Simulation summary

Compound & Space group & System & Theory & Remark & Result \\
\hline
CoAg3Al3 & R3m & (11-20) surface, 4.3 Å film & PBEsol+DMFT & - & calculated electronic band gap 0.00 eV \\
NiAu$_2$Zn$_3$ & P4/mmm, no. 123 & (110) slab, 8.5 Å film & r2SCAN+rVV10 & - & E$_{vac}$ − E$_F$ 4.94 eV \\
TaCoNiSi3 & R3m & (11-20) surface, 9.6 Å film & PBEsol & - & density of electronic states g(E) within roughly 0.2 eV on either side of the Fermi level 0.377 states/eV per atom \\
Sc$_2$AsPO$_6$ & R3m, no. 160 & - & SevenNet-0 (machine-learned potential) & - & isotropic shear modulus μ (Hill approximation) 24.04 GPa; Hill-averaged Young's modulus 64.43 GPa; elastic stiffness c11 135.2 GPa; elastic stiffness c12 75.83 GPa; elastic stiffness c13 39.43 GPa; elastic stiffness c33 72.80 GPa \\
Cu$_2$HgSnSe$_2$Te$_2$ & C2, no. 5 & - & HSE06 & - & formation energy per atom -0.33 eV/atom \\
NbMo & P4/nmm, no. 129 & (100) slab, 4.5 Å film & HSEsol & doubtful: it includes the strain energy of another functional's geometry & surface energy 2.96 J m-2 \\
CuFeSb & - & (100) film, about 8 Å thick & HSE06 & - & density of electronic states g(E) within roughly 0.2 eV on either side of the Fermi level 0.235 states/eV per atom; spin polarisation near the Fermi level 26.81 %; largest atomic spin magnetic moment 3.160 μB \\
RuInO$_4$ & P2/c, no. 13 & (001) slab, 5.2 Å film & HSEsol & not the ground state & EA 5.10 eV \\
Ba2Y2Ge2O & I4/mmm & - & SevenNet-0 (machine-learned potential) & - & isotropic shear modulus μ (Hill approximation) 18.64 GPa; Hill-averaged Young's modulus 49.23 GPa; elastic stiffness c11 97.59 GPa; elastic stiffness c12 52.98 GPa; elastic stiffness c13 27.46 GPa; elastic stiffness c33 45.67 GPa \\
BaCu$_2$InS$_4$ & I$\bar{4}$2m, no. 121 & neutral V$_\text{Ba}$ defect, 32-atom cell & EV93 & doubtful: the average over energy may be far from the value at the Fermi level itself, and can even change the other way & density of electronic states g(E) within roughly 0.4 eV on either side of the Fermi level 0.419 states/eV per atom \\
Cd$_4$ZnTe$_5$ & Cm, no. 8 & (010) slab, 4.5 Å film & HSE06 & - & surface energy 0.19 J m-2 \\
HfIrCuAl & F-43m & - & PBEsol & - & formation energy per atom -0.64 eV/atom \\
PtNi$_3$Al$_4$ & I4/mmm, no. 139 & (100) slab, 6.2 Å film & r2SCAN & - & E$_{vac}$ − E$_F$ 4.85 eV \\
Ga2AlSb3 & Cmc21 & - & MACE-MPA-0 (machine-learned potential) & - & mean atomic volume 29.8 A^3/atom \\
HfPtNiZn & I-4m2 & - & HSEsol & - & density of electronic states g(E) within roughly 0.2 eV on either side of the Fermi level 0.208 states/eV per atom; average Fermi velocity 2.669 10⁵ m/s \\
Ni$_3$Sn$_2$Sb & Cmcm, no. 63 & (110) slab, 11.8 Å film & BEEF-vdW & - & E$_{vac}$ − E$_F$ 4.72 eV \\